DFT results

| Crystal | Symmetry | Method | Remark | Energy of mixing ΔE_mix (reference states: Hf2ZrTi2N5 and Hf2ZrW2N5, both in space group Imm2) [meV per atom] |
|---|---|---|---|---|
| orthorhombic WTiZrHf2N5 | Imm2, #44 | r2SCAN+rVV10 | doubtful: it includes the strain energy of another functional's geometry | 15.24 |